crystal & system & functional & remark & result \\
\hline
clean (111) facet of Cu & reaction RuO4 → RuO3* + O* at a full inhibitor layer of (dimethylamino)dimethyl(octyl)silane (bound by SiMe2(nOct)(NMe2) → SiC12H28N* + ½ H2; 1.3 per nm²), 1.48 nm² cell, gas at 10 Pa & transition-state theory on r2SCAN+rVV10 & not checked against measurements; the product can fall back, so it assumes a further step that takes 1 s; with estimated vibrations & log10 of the net rate per site in s⁻¹ at 150 °C, ignoring competing reactions -9.1; log10 of the net rate per site in s⁻¹ at 250 °C, ignoring competing reactions -7.3; log10 of the net rate per site in s⁻¹ at 350 °C, ignoring competing reactions -6.0 \\
a-Si3N4 with 4.3 NH2/nm² and 4.3 NH/nm² & reaction CH3O3S* + H2O → MeSO3H + OH* at a full inhibitor layer of methanesulfonic acid (bound by MeSO3H + NH2* → CH3SO3* + NH3; 3.4 per nm²), 1.16 nm² cell, gas at 10 Pa & transition-state theory on ωB97M-V//r2SCAN+rVV10 & r2SCAN+rVV10 missed its lab check on layers' densities and losses; its edge-sharing tetrahedra may be unusually reactive; one patch of a glass that a learned potential made; the loss may only thin the layer; the slab has a lower form & log10 of the net rate per site in s⁻¹ at 150 °C, ignoring competing reactions -13.4; log10 of the net rate per site in s⁻¹ at 250 °C, ignoring competing reactions -10.8; log10 of the net rate per site in s⁻¹ at 350 °C, ignoring competing reactions -8.9; log10 of the net rate per site in s⁻¹ at 450 °C, ignoring competing reactions -7.6 \\
a-HfO2 with a surface OH coverage of 6.7 per nm² & reaction O-H* + Hf(MeCp)2Me(OMe) → O-Hf(MeCp)2Me* + MeOH (Hf(MeCp)2Me(OMe) = methoxo(methyl)bis(methylcyclopentadienyl)hafnium) at a full inhibitor layer of butanethiol (bound by BuSH + OH* → C4H9S* + H2O; 3.3 per nm²), less one molecule per cell,, 1.19 nm² cell, gas at 10 Pa & transition-state theory on ωB97M-V//r2SCAN+rVV10 & not checked against measurements; one patch of a glass that a learned potential made; with estimated vibrations & log10 of the net rate per site in s⁻¹ at 150 °C, ignoring competing reactions 1.5; log10 of the net rate per site in s⁻¹ at 250 °C, ignoring competing reactions 1.1; log10 of the net rate per site in s⁻¹ at 350 °C, ignoring competing reactions 0.4 \\
H/Ge(100)-(2×1) at one H per dimer atom & reaction Ge-H* + PH3 → Ge-PH2* + H2, 1.28 nm² cell, gas at 10 Pa & transition-state theory on optB88-vdW//r2SCAN+rVV10 & r2SCAN+rVV10 missed its lab check on sticking probabilities; with estimated vibrations & log10 of the net rate per site in s⁻¹ at 150 °C, ignoring competing reactions -18.3; log10 of the net rate per site in s⁻¹ at 250 °C, ignoring competing reactions -14.5; log10 of the net rate per site in s⁻¹ at 350 °C, ignoring competing reactions -11.9; log10 of the net rate per site in s⁻¹ at 450 °C, ignoring competing reactions -10.0 \\
Cu2O(100) with 5.6 bridging OH per nm² (a model of copper's native oxide) & reaction RuCpEt(CO)2 → Ru(C5H5)Et(CO)* + CO (RuCpEt(CO)2 = dicarbonyl(cyclopentadienyl)(ethyl)ruthenium), 1.43 nm² cell, gas at 10 Pa & transition-state theory on rev-vdW-DF2//r2SCAN+rVV10 & this method missed its lab check on sticking probabilities; a lower path may exist; with estimated vibrations & log10 of the net rate per site in s⁻¹ at 150 °C, ignoring competing reactions -15.7; log10 of the net rate per site in s⁻¹ at 250 °C, ignoring competing reactions -13.1; log10 of the net rate per site in s⁻¹ at 350 °C, ignoring competing reactions -11.2; log10 of the net rate per site in s⁻¹ at 450 °C, ignoring competing reactions -9.9 \\
bare W(110) & reaction SiMe2(C2H4CF3)(NMe2) → SiC6H13NF3* + CH3* (SiMe2(C2H4CF3)(NMe2) = (dimethylamino)dimethyl(3,3,3-trifluoropropyl)silane), 1.13 nm² cell, gas at 10 Pa & transition-state theory on r2SCAN+rVV10 & this method missed its lab check on sticking probabilities; with estimated vibrations & log10 of the net rate per site in s⁻¹ at 150 °C, ignoring competing reactions 3.4; log10 of the net rate per site in s⁻¹ at 250 °C, ignoring competing reactions 3.6; log10 of the net rate per site in s⁻¹ at 350 °C, ignoring competing reactions 2.5; log10 of the net rate per site in s⁻¹ at 450 °C, ignoring competing reactions 1.7 \\
a-SiO2 with a surface OH coverage of 4.1 per nm² & reaction O-[C4H12NSi]* + HfCpCl3 → O-Hf(C5H5)Cl2* + [C4H12NSi]Cl (HfCpCl3 = trichloro(cyclopentadienyl)hafnium) at a full inhibitor layer of bis(dimethylamino)dimethylsilane (bound by SiMe2(NMe2)2 + H* → SiC4H12N* + C2H7N; 2.1 per nm²), 1.45 nm² cell, gas at 10 Pa & transition-state theory on ωB97M-V//r2SCAN+rVV10 & not checked against measurements; one patch of a glass that a learned potential made; the slab has a lower form; with estimated vibrations & log10 of the net rate per site in s⁻¹ at 150 °C, ignoring competing reactions -17.5; log10 of the net rate per site in s⁻¹ at 250 °C, ignoring competing reactions -14.7; log10 of the net rate per site in s⁻¹ at 350 °C, ignoring competing reactions -12.7 \\
bare Mo(110) & reaction Ru(tmm)(CO)3 → Ru(tmm)(CO)2* + CO* (Ru(tmm)(CO)3 = tricarbonyl(trimethylenemethane)ruthenium) at a full inhibitor layer of acetylacetone (enol) (bound by Hacac → C5H7O2* + ½ H2; 3.3 per nm²), 1.54 nm² cell, gas at 10 Pa & transition-state theory on r2SCAN+rVV10 & not checked against measurements; a higher saddle may lie on the way; an unconfirmed saddle; with estimated vibrations & log10 of the net rate per site in s⁻¹ at 150 °C, ignoring competing reactions -29.1; log10 of the net rate per site in s⁻¹ at 250 °C, ignoring competing reactions -24.1; log10 of the net rate per site in s⁻¹ at 350 °C, ignoring competing reactions -20.6 \\
a-TiO2 with a surface OH coverage of 4.1 per nm² & reaction O-H* + HfCp2Cl2 → O-Hf(C5H5)2Cl* + HCl (HfCp2Cl2 = dichlorobis(cyclopentadienyl)hafnium), 1.46 nm² cell, gas at 10 Pa & transition-state theory on optB88-vdW//r2SCAN+rVV10 & r2SCAN+rVV10 missed its lab check on sticking probabilities; a lower path may exist; one patch of a glass that a learned potential made; the saddle covers only part of the step & log10 of the net rate per site in s⁻¹ at 150 °C, ignoring competing reactions 3.9; log10 of the net rate per site in s⁻¹ at 250 °C, ignoring competing reactions 3.9; log10 of the net rate per site in s⁻¹ at 350 °C, ignoring competing reactions 3.1; log10 of the net rate per site in s⁻¹ at 450 °C, ignoring competing reactions 2.4 \\
OH-terminated disordered RuO2 layer on Ru(0001) at 3.8 OH/nm², modelling native ruthenium oxide & reaction OH* + aniline → NHPh* + H2O, 1.57 nm² cell, gas at 10 Pa & transition-state theory on r2SCAN+rVV10 & this method missed its lab check on sticking probabilities; a lower path may exist; no saddle was found; one patch of a glass that a learned potential made & log10 of the net rate per site in s⁻¹ at 150 °C, ignoring competing reactions -3.2; log10 of the net rate per site in s⁻¹ at 250 °C, ignoring competing reactions 0.7; log10 of the net rate per site in s⁻¹ at 350 °C, ignoring competing reactions 3.1; log10 of the net rate per site in s⁻¹ at 450 °C, ignoring competing reactions 3.4 \\
clean (0001) facet of Ru & reaction [C5H8N]* + Ru(EtCp)2 → EtCp* + [C5H8N]Ru(EtCp)* (Ru(EtCp)2 = bis(ethylcyclopentadienyl)ruthenium) at a full inhibitor layer of pentanenitrile (bound by BuCN → C5H8N* + ½ H2; 2.5 per nm²), 1.57 nm² cell, gas at 10 Pa & transition-state theory on rev-vdW-DF2//r2SCAN+rVV10 & not checked against measurements; from a constrained structure, not a true saddle; the final products' energy is unknown; with estimated vibrations & log10 of the net rate per site in s⁻¹ at 150 °C, ignoring competing reactions -41.1; log10 of the net rate per site in s⁻¹ at 250 °C, ignoring competing reactions -33.5; log10 of the net rate per site in s⁻¹ at 350 °C, ignoring competing reactions -28.4 \\
a-Al2O3 with a surface OH coverage of 7.2 per nm² & reaction [C2H5S]* + MoO2Cl2 → Cl* + [C2H5S]MoO2Cl at a full inhibitor layer of ethanethiol (bound by EtSH + OH* → C2H5S* + H2O; 4.5 per nm²), 1.11 nm² cell, gas at 10 Pa & transition-state theory on rev-vdW-DF2//r2SCAN+rVV10 & not checked against measurements; one patch of a glass that a learned potential made; the slab has a lower form; with estimated vibrations & log10 of the net rate per site in s⁻¹ at 250 °C, ignoring competing reactions 0.5; log10 of the net rate per site in s⁻¹ at 400 °C, ignoring competing reactions 0.0; log10 of the net rate per site in s⁻¹ at 550 °C, ignoring competing reactions -0.3 \\